Computed values

TaVPt₁₄ (P4/mmm), neutral platinum vacancy (site 1 of 5), 32-atom cell / r²SCAN / DOS within ~0.4 eV of E_F 0.958 states/eV per atom
Ti2Co3Si (P63/mmc) / HISS / DOS within ~0.4 eV of E_F 0.524 states/eV per atom
BaIrRhP₂ (I4̄m2), neutral iridium antisite on the rhodium site, 25-atom cell / r2SCAN+SOC / DOS within ~0.4 eV of E_F 0.502 states/eV per atom
SrYGa₄ (I4̄m2) / HISS / DOS within ~0.4 eV of E_F 0.421 states/eV per atom